DFT-PBE run on AlB2N3 in Cm finished: mean distance from Al to its 3 nearest neighbours = 1.784 Å
DFT-PBE run on Mg3AlBS6 in Pmn2_1 finished: mean distance from Al to its 3 nearest neighbours = 2.241 Å
DFT-PBEsol run on Ta3Al3C5 in Cm finished: mean distance from Al to its 3 nearest neighbours = 2.130 Å